Computed values

crystal & symmetry & system & functional & result \\
\hline
AuZnGe & F-43m & - & HSE06 & theoretical E_gap 0.0 eV \\
CsRb4Br5 & Immm & (001) surface, 12.2 Å film & PBEsol & theoretical E_gap 3.8 eV \\
BaTiRhP2 & I-4m2 & - & PBEsol & lattice parameter a 3.943 Å; c 12.88 Å; density 5.808 g/cm3; average nearest-neighbour interatomic distance 2.596 Å; minimum interatomic distance 2.412 Å \\
Zr2Ni2Sb & P4/mbm & - & PBEsol & C33 185.5 GPa; C44 67.66 GPa; νH 0.325; longitudinal sound speed in the polycrystalline material 5.223 km/s; speed of sound (shear waves, polycrystal) 2.660 km/s; Debye temperature ΘD from the average sound velocity 346.8 K \\